intermetallic NbRu<sub>3</sub>Al<sub>2</sub> (P4/mmm, #123), aluminum-site gallium, 1 in 8; PBEsol; DOS near E<sub>F</sub> (about ±0.4 eV): 0.474 states/eV per atom
infinite-layer CaCuO<sub>2</sub>, neutral lithium at an interstitial site, 32-atom cell; SOGGA11; DOS near E<sub>F</sub> (about ±0.4 eV): 0.172 states/eV per atom
intermetallic SrRhSn (P4/nmm, #129), neutral tin vacancy, 24-atom cell; TASK; DOS near E<sub>F</sub> (about ±0.4 eV): 0.652 states/eV per atom
intermetallic NiCuAl<sub>2</sub> (Fm-3m, #225); WC; DOS near E<sub>F</sub> (about ±0.4 eV): 0.241 states/eV per atom
TiMo<sub>3</sub>S<sub>2</sub>Te<sub>6</sub> (P3m1, #156); HSE06; DOS near E<sub>F</sub> (about ±0.4 eV): 0.136 states/eV per atom
intermetallic MnCoPd<sub>6</sub> (P4/mmm, #123); r2SCAN+rVV10; DOS near E<sub>F</sub> (about ±0.4 eV): 0.774 states/eV per atom; spin polarization P close to the Fermi level: -33.36 %; maximum local spin moment: 4.224 Bohr magnetons
TaMoN (P4/nmm), Sc substituting for Ta, 1 in 8; PBEsol; DOS near E<sub>F</sub> (about ±0.4 eV): 0.280 states/eV per atom
intermetallic Fe<sub>4</sub>Co (P-3m1, #164), iron-site nickel (site 3 of 4), 12.5% Ni; r2SCAN; DOS near E<sub>F</sub> (about ±0.4 eV): 0.970 states/eV per atom; spin polarization P close to the Fermi level: -72.86 %; total spin moment m<sub>s</sub> of the cell: 23.89 Bohr magnetons; maximum local spin moment: 2.879 Bohr magnetons